Calculated properties

Within r2SCAN ΔSCF on r2SCAN+rVV10 geometries, a surface Al atom (bonded to 5 O, and to O of the adsorbate; 1.9 Å below the adsorbate-free surface's top heavy atom) beside intact adsorbed tBuCOOH on Al2O3 (amorphous, 7.2 surface OH per nm²) (coverage 0.90 × 10¹⁴ cm⁻²) (remark: one small patch, and a learned potential made the glass; the surface is metastable, as it has a lower form; its calibration, in a metal, may not carry over) is found to have a core-level Al 2p3/2 binding energy (from the vacuum level of the adsorbate-free surface, calibrated to one measured line) of 80.01 eV.